{"compound": "β-phase Si3N4(0001) at coverages of 6.0 OH nm⁻² and 6.0 NH nm⁻²", "system": "reaction O-H* + InMe3 → O-InMe2* + CH4 (first ligand exchange), 1.50 nm² surface cell", "method": "r2SCAN+rVV10", "final-state In–O bond length (new bond) [angstrom]": 2.08}
{"compound": "hydroxylated bixbyite In2O3(111), OH_br density = 3.4 nm⁻² (br = bridging)", "system": "reaction O-InCl2* + H2O → O-InCl(OH)* + HCl (co-reactant's ligand exchange; following O-H* + InCl3 → O-InCl2* + HCl; the grafted In is bonded to one O and one OH of the surface), surface cell area 1.78 nm²", "method": "r2SCAN+rVV10", "bond distance of the new In-O bond in the product state [angstrom]": 2.04}
{"compound": "hydroxylated α-Al2O3(0001) (15.3 bridging OH nm⁻²)", "system": "reaction O-H* + InEt3 → O-InEt2* + C2H6 (first ligand exchange), 1.37 nm² surface cell", "method": "r2SCAN+rVV10", "final-state In–O bond length (new bond) [angstrom]": 2.09}
{"compound": "GaAs(110) fully covered by OH on the top Ga sites and H on the top As sites, one per site", "system": "reaction O-H* + InMe3 → O-InMe2* + CH4 (first ligand exchange), surface cell area 1.35 nm²", "method": "r2SCAN+rVV10", "bond distance of the new In-O bond in the product state [angstrom]": 2.08}